According to DFT-PBEsol, the (0 1 0) facet of NbTaAsP (No. 44) (10.2 Å film) has a WF of 4.67 eV.

At the DFT-PBE level, a (110) film of WGeSi (about 12 Å thick) shows a WF of 4.34 eV.

At the DFT-PBEsol level, the (11-20) surface of TaHgS2 (R-3m) (8.3 Å film) shows a WF of 4.72 eV.

At the vdW-DF level, the (0001) facet of Ni2Co (No. 164) (12.0 Å film) shows a WF of 4.59 eV.

At the DFT-r2SCAN level, the (010) surface of CoCuSi2 (Pmc21) (16.9 Å film) shows a WF of 3.97 eV.

According to r²SCAN+SOC, the (111) surface of AuSn2 (Fm-3m) (7.7 Å film) has a WF of 4.07 eV.

According to DFT-r2SCAN, the (0001) facet of 4H hexagonal Ag (11.7 Å film) has a WF of 4.43 eV. Experiment gives Ag (Fm-3m) a work function of 4.7 eV (photoelectric).

At the DFT-PBEsol level, the (110) surface of B2 MgAu (Pm-3m) (11.5 Å film) shows a WF of 4.18 eV.

At the DFT (LDA) level, the (1 1 0) facet of TaZrC2 (No. 123) (4.6 Å film) shows a WF of 3.33 eV.

According to DFT-PBE, a (010)-cut slab of Ni4GeSi (about 10 Å thick (on the ordered crystal's own axes), with Sn for the outermost Ge) has a WF of 4.15 eV.

According to DFT-PBEsol, the (110) surface of Ti2NbN3 (I4/mmm) (4.3 Å film) has a WF of 2.95 eV.

According to DFT-r2SCAN, the (11-20) facet of Hf4C3N (No. 166) (6.6 Å film) has a WF of 3.16 eV.